formula, system, theory, remark, "segregation energy from its most stable form, which pushes one Co off its site into an interstice, in bulk CoSi2 (negative if bound) (most stable site) [eV]"
interstitial B at the coincidence interface of Si-terminated CoSi2(111) with N-terminated wurtzite AlN(000-1), "one solute atom per 1.10 nm², matched at 9:13 surface cells, rotated by 13.9°, AlN strained by 0.7% and 0.7%", RPBE, "not checked against measurements; an idealized interface, with no sites tried inside the AlN; it's nearly two separate defects in one place; may depend strongly on the coverage", -1.21